DFT results

With HSE, we obtain for a Co substitutional in Ge (at the measured lattice, charge -2, spin 3/2, about Td symmetry, nucleus: Ge with 4 Ge at 2.44 to 2.46 Å, 10.11 Å from the atom with the most spin, mean of 12 alike) (remark: the isotropic part lacks core polarization) a smallest-magnitude principal value of the ⁷³Ge hyperfine tensor of -0.81 MHz, a principal HFCC A(⁷³Ge), intermediate in magnitude of -0.83 MHz and a principal component of A(⁷³Ge) with the largest absolute value of -0.94 MHz.